InB4P5 [Cm, monoclinic] was studied in PET-OMat-S (machine-learned potential), where its elastic Debye temperature equals 688.8 K.

Within DFT (PBE), PdCaBr6 [R-3, rhombohedral] is found to have an elastic Debye temperature of 153.9 K.

6H-zinc(II) selenide [P63mc, hexagonal] (started as P63mc) was studied in DFT (PBEsol), where its elastic Debye temperature equals 273.8 K. Measurements on ZnSe (cubic, F-43m) find a Debye temperature of 273 K (300 K).

Within DFT (PBE), GaAlSb2 [P-4m2] is found to have an elastic Debye temperature of 264.6 K.

layered hexagonal scandium mononitride was studied in DFT (PBE), where its elastic Debye temperature equals 615.9 K. In experiments on ScN (Fm-3m), the Debye temperature is 721 K.

KAgCl2 [P-3m1] was studied in DFT (PBEsol), where its elastic Debye temperature equals 152.5 K.

ScNaRbCsF6 [P4/nmm, tetragonal] was studied in rev-vdW-DF2, where its elastic Debye temperature equals 327.0 K.

FeRuSe4 [P2/m, monoclinic] was studied in r2SCAN meta-GGA, where its elastic Debye temperature equals 450.3 K.

TiHfN2 [P4/mmm, tetragonal] was studied in DFT-LDA, where its elastic Debye temperature equals 653.2 K.

AlB2-type scandium diboride was studied in r2SCAN meta-GGA, where its elastic Debye temperature equals 1124 K. Experimentally, it has a Debye temperature of 790 K (AlB2 type, calorimetric, corrected value from low-temperature heat capacity).

Within DFT (PBE), L12 PtNi3 [Pm-3m, cubic] is found to have an elastic Debye temperature of 387.9 K.

Within DFT (PBE), chromium mononitride [P-6m2, hexagonal] is found to have an elastic Debye temperature of 958.9 K.

Within DFT (PBEsol), AlIn2P3 [P3m1, trigonal] is found to have an elastic Debye temperature of 342.2 K.

CdMgPCl [Pmm2, orthorhombic] was studied in DFT (PBE), where its elastic Debye temperature equals 227.6 K.

CuIr [P-6m2, hexagonal] was studied in DFT (PBE), where its elastic Debye temperature equals 331.2 K.

AlLuGa2O6 [R3, rhombohedral] was studied in DFT (PBE), where its elastic Debye temperature equals 511.7 K.

Zr2CN [P4/mmm, tetragonal] was studied in r2SCAN meta-GGA, where its elastic Debye temperature equals 734.5 K.

VTaC2 [P4/mmm, tetragonal] was studied in DFT (PBE), where its elastic Debye temperature equals 689.4 K.

Cu2FeMo [Pmmm, orthorhombic] was studied in MACE-MPA-0 (machine-learned potential), where its elastic Debye temperature equals 304.4 K.

Au3CsO2 [P-3m1, trigonal] was studied in PBEsol+U (remark: doubtful: it relaxed to a cell whose proportions differ from the given one's by over 8%), where its elastic Debye temperature equals 103.9 K.

Within r2SCAN meta-GGA, NbTaLi2O6 [R-3, rhombohedral] is found to have an elastic Debye temperature of 631.0 K.

Ga3P2As [Imm2, orthorhombic] was studied in PET-MAD-S 1.6 (machine-learned potential), where its elastic Debye temperature equals 379.5 K.

AuPt [R-3m, rhombohedral] was studied in RPBE, where its elastic Debye temperature equals 203.7 K.

Within MACE-MPA-0 (machine-learned potential), InGaAsSb [Pmm2] is found to have an elastic Debye temperature of 217.5 K.